First-principles data

| Compound | Functional | Remark | Reaction threshold energy from thermochemistry at 0 K [eV] |
|---|---|---|---|
| gas-phase dissociative electron attachment e⁻ + SiEt2Cl2 → SiEtCl2 + C2H5⁻ | B2GP-PLYP-D3(BJ)//ωB97X-D3(BJ) | not checked against measurements | 4.07 |
| the gas-phase dissociative electron attachment e⁻ + Mo(CO)3(PF3) → Mo(CO)2(PF3)⁻ + CO | PBE0-D3(BJ)//ωB97X-D3(BJ) | not checked against measurements | 0.27 |